Calculated properties

NEt3 adsorbed on TiN(111), with a full layer of O in the places of the next N (coverage 1.08 per nm², intact) was studied in rev-vdW-DF2 (remark: an idealized termination; a bond of the surface opens), where its shortest interfacial N-Ti bond, adsorbate N to substrate Ti equals 2.16 Å. Within r2SCAN+rVV10, NH adsorbed on a bare TiSi₂ (C54) (001) slab (coverage 0.64 per nm², intact) (remark: the thin slab distorts; the surface is metastable, as it has a lower form) is found to have a shortest interfacial N-Ti bond, adsorbate N to substrate Ti of 2.44 Å, a shortest interfacial N-Si bond, adsorbate N to substrate Si of 1.83 Å and a largest change in nitrogen-hydrogen bond length on adsorption of -0.023 Å. Sn(NMe2)4 adsorbed on bare anatase TiO2(101) (coverage 0.52 per nm², intact) was studied in r2SCAN+rVV10, where its shortest interfacial N-Ti bond, adsorbate N to substrate Ti equals 2.27 Å, its largest change in tin-nitrogen bond length on adsorption equals 0.121 Å, its largest change in carbon-nitrogen bond length on adsorption equals 0.032 Å and its largest change in carbon-hydrogen bond length on adsorption equals -0.012 Å.